We ran harmonic transition-state theory on RPBE//rev-vdW-DF2 on SiH₂OH(ads) → SiHOH(ads) + H(ads) on hexagonal MoSi₂(101̄1) (Si termination) (remark: no saddle was found on the path) and found that its log10 of the backward rate constant in site⁻¹ s⁻¹ at 300 °C and unit coverages is 8.8.
When the reaction TiBr4* + SiCl3* → TiBr3* + SiBrCl3* on Si-terminated C49-TiSi2(021) (axes a < c < b) is calculated with harmonic transition-state theory on rev-vdW-DF2 (remark: this method missed its lab check on barriers; the surface itself rearranges; the path may rise further; only an estimate, as no saddle converged; further bonds break past the saddle), the log10 of the backward rate constant in site⁻¹ s⁻¹ at 300 °C and unit coverages is 11.7.
We ran harmonic transition-state theory on r2SCAN+rVV10//rev-vdW-DF2 on AlH₃Br* dissociation to AlH₃* + Br* at the (110) surface of molybdenum (remark: the same calculation in rev-vdW-DF2 missed its lab check on barriers; no saddle, as the path falls straight to the products; further bonds break past the saddle) and found that its log10 of the backward rate constant in site⁻¹ s⁻¹ at 300 °C and unit coverages is 9.7.
We ran harmonic transition-state theory on rev-vdW-DF2 on O–P bond scission of PO* to O* + P* over the Si termination of NbSi₂(101̄2) (remark: this method missed its lab check on barriers; the surface itself rearranges) and found that its log10 of the backward rate constant in site⁻¹ s⁻¹ at 300 °C and unit coverages is -1.9.
When scission of chemisorbed SiH₃SiH₂SiH₂ into adsorbed SiH₃SiH₂ and adsorbed SiH₂ on CsCl-type RuSi(110) with Ru/Si termination is calculated with harmonic transition-state theory on rev-vdW-DF2 (remark: this method missed its lab check on barriers; a bond is so stretched that an adsorbate may be little more than its pieces; the barrier may be too low, as DFT didn't follow the whole path), the log10 of the backward rate constant in site⁻¹ s⁻¹ at 300 °C and unit coverages is 6.9.
When the reaction Co(tmeda)Cl* → CoCl* + tmeda* on Co/Si-terminated CoSi(100) precovered with 15.4 Si per nm² (1.56 nm² cell, tmeda: tetramethylethylenediamine) is calculated with harmonic transition-state theory on rev-vdW-DF2 (remark: this method missed its lab check on clean surfaces' barriers; the surface itself rearranges; the layer rearranges into a higher form than its reference, and a lower one may exist; an adsorbed state may be short-lived; the saddle has no imaginary mode on a rigid slab; the layer is metastable; a lower path, on which other bonds change too, may exist; DFT didn't follow the whole path; the saddle is mainly another motion than the bond's breaking), the log10 of the backward rate constant in site⁻¹ s⁻¹ at 300 °C and unit coverages is 7.2.
We ran harmonic transition-state theory on r2SCAN+rVV10//rev-vdW-DF2 on the reaction Ru(cod)(CO)3* → Ru(CO)3* + cod* on Ru(0001) (cod: 1,5-cyclooctadiene) (remark: the same calculation in rev-vdW-DF2 missed its lab check on barriers) and found that its log10 of the backward rate constant in site⁻¹ s⁻¹ at 300 °C and unit coverages is -10.1 and its log₁₀ of the surface reaction probability per collision from the gas phase at 300 °C is 0.0.
When the elementary step Al(CH₃CH(CH₂)CH₃)I* → CH₃CH(CH₂)CH₃* + AlI* on Al₃Ta(110) (Al termination) is calculated with harmonic transition-state theory on RPBE//rev-vdW-DF2 (remark: the surface itself rearranges), the log10 of the backward rate constant in site⁻¹ s⁻¹ at 300 °C and unit coverages is 10.7.
When the reaction SiCl3N(CH3)2* → N(CH3)2* + SiCl3* on Ni/Si-terminated NiSi(111) is calculated with harmonic transition-state theory on RPBE//rev-vdW-DF2 (remark: only an estimate, as no saddle converged; further bonds break past the saddle), the log10 of the backward rate constant in site⁻¹ s⁻¹ at 300 °C and unit coverages is -8.1 and the log₁₀ of the surface reaction probability per collision from the gas phase at 300 °C is -19.1.
We ran harmonic transition-state theory on rev-vdW-DF2 on *Al(C₂H₅)₂Br → *Al(C₂H₅)Br + *C₂H₅ on the Al-terminated (110) facet of Al₃Ti (remark: this method missed its lab check on barriers; no saddle, as the path falls straight to the products; a reactant or product has no intact minimum) and found that its log10 of the backward rate constant in site⁻¹ s⁻¹ at 300 °C and unit coverages is 10.7.
We ran harmonic transition-state theory on r2SCAN+rVV10//rev-vdW-DF2 on the dissociation of adsorbed SiI₂N(CH₃)₂ into adsorbed N(CH₃)₂ and SiI₂ on the Si-terminated (112) surface of tetragonal WSi₂ (remark: the same calculation in rev-vdW-DF2 missed its lab check on barriers; a pose with a barely broken bond is lower) and found that its log10 of the backward rate constant in site⁻¹ s⁻¹ at 300 °C and unit coverages is 9.2.
We ran harmonic transition-state theory on RPBE//rev-vdW-DF2 on Ta(NH₃)F₅(ads) → Ta(NH₂)F₅(ads) + H(ads) on ε-TaN(101̄1) (N termination) (remark: a bond is so stretched that an adsorbate may be little more than its pieces; the barrier may be far too high, as the path may not begin at the reactant's lowest pose) and found that its log10 of the backward rate constant in site⁻¹ s⁻¹ at 300 °C and unit coverages is -1.6.
We ran harmonic transition-state theory on rev-vdW-DF2 on Mo(NH₂)I₃* → MoI₃* + NH₂* on the Mo/N-terminated β-Mo₂N(001) surface (remark: this method missed its lab check on barriers; the program warned about an electronic state; further bonds break past the saddle) and found that its log10 of the backward rate constant in site⁻¹ s⁻¹ at 300 °C and unit coverages is 9.3.
When Al(C₂H₅)₂I(ads) → Al(C₂H₅)₂(ads) + I(ads) on Al₃Sc(111) with mixed Al/Sc termination is calculated with harmonic transition-state theory on rev-vdW-DF2 (remark: this method missed its lab check on barriers; no saddle, as the path falls straight to the products), the log10 of the backward rate constant in site⁻¹ s⁻¹ at 300 °C and unit coverages is 11.2 and the log₁₀ of the surface reaction probability per collision from the gas phase at 300 °C is 0.0.
We ran harmonic transition-state theory on RPBE//rev-vdW-DF2 on N₂* → 2 N* on NH-precovered Ir(111) (7.8 NH/nm²) (surface cell area 1.03 nm²) (remark: the layer rearranges into a higher form than its reference, and a lower one may exist) and found that its log10 of the backward rate constant in site⁻¹ s⁻¹ at 300 °C and unit coverages is -2.5 and its log10(reaction probability per collision from the gas) at 300 °C, site blocking by the layer ignored is -38.6.
When the carbon-depositing step COH* → OH* + C* on silicon-terminated TaSi₂(101̄2) is calculated with harmonic transition-state theory on optB88-vdW//rev-vdW-DF2 (remark: the same calculation in rev-vdW-DF2 missed its lab check on barriers; the surface itself rearranges), the log10 of the backward rate constant in site⁻¹ s⁻¹ at 300 °C and unit coverages is -1.6.
We ran harmonic transition-state theory on r2SCAN+rVV10//rev-vdW-DF2 on the reaction CoCp2* + O* → Co(cyclo[CCHCHCHCH])(Cp)* + OH* on Co(0001) (remark: the same calculation in rev-vdW-DF2 missed its lab check on barriers; its magnetic state may differ from rev-vdW-DF2's) and found that its log10 of the backward rate constant in site⁻¹ s⁻¹ at 300 °C and unit coverages is -6.0.
We ran harmonic transition-state theory on rev-vdW-DF2 on AlHI₂(ads) → AlI₂(ads) + H(ads) on CoAl(110) with mixed Al/Co termination (remark: this method missed its lab check on barriers; a bond is so stretched that an adsorbate may be little more than its pieces; only an estimate, as no saddle converged) and found that its log10 of the backward rate constant in site⁻¹ s⁻¹ at 300 °C and unit coverages is 5.0.
When the reaction HI* → H* + I* on Al/Ni-terminated NiAl(110) precovered with 10.7 O per nm² (surface cell area 0.94 nm²) is calculated with harmonic transition-state theory on rev-vdW-DF2 (remark: this method missed its lab check on clean surfaces' barriers; the surface itself rearranges; the saddle is mainly another motion than the bond's breaking), the log10 of the backward rate constant in site⁻¹ s⁻¹ at 300 °C and unit coverages is 0.9.
We ran harmonic transition-state theory on r2SCAN+rVV10//rev-vdW-DF2 on the reaction CH2C(O)CHC(CH2)O* → CH2CCHC(CH2)O* + O* on Si-terminated PtSi(011) (axes b < a < c) (remark: the same calculation in rev-vdW-DF2 missed its lab check on barriers; the surface itself rearranges; the barrier may be too low, as DFT didn't follow the whole path) and found that its log10 of the backward rate constant in site⁻¹ s⁻¹ at 300 °C and unit coverages is 3.8.
When the reaction SiH2SiH2* → 2 SiH2* on Si-terminated CoSi2(111) is calculated with harmonic transition-state theory on rev-vdW-DF2 (remark: this method missed its lab check on barriers; no saddle was found on the path), the log10 of the backward rate constant in site⁻¹ s⁻¹ at 300 °C and unit coverages is 12.4.
When Si₂H₆(ads) → 2 SiH₃(ads) on Mo₃Si(110) with Si termination is calculated with harmonic transition-state theory on r2SCAN+rVV10//rev-vdW-DF2 (remark: the same calculation in rev-vdW-DF2 missed its lab check on barriers; an earlier saddle may be higher), the log10 of the backward rate constant in site⁻¹ s⁻¹ at 300 °C and unit coverages is 3.3 and the log₁₀ of the surface reaction probability per collision from the gas phase at 300 °C is 0.0.
When AlHCl(ads) → AlCl(ads) + H(ads) on RhAl(110) with mixed Al/Rh termination is calculated with harmonic transition-state theory on rev-vdW-DF2 (remark: this method missed its lab check on barriers), the log10 of the backward rate constant in site⁻¹ s⁻¹ at 300 °C and unit coverages is 11.9.
When the surface reaction TiI₄* + AlCl₂* → AlCl₂I* + TiI₃* on the Al-terminated γ-TiAl(110) surface is calculated with harmonic transition-state theory on rev-vdW-DF2 (remark: this method missed its lab check on barriers; DFT didn't follow the whole path), the log10 of the backward rate constant in site⁻¹ s⁻¹ at 300 °C and unit coverages is -1.0.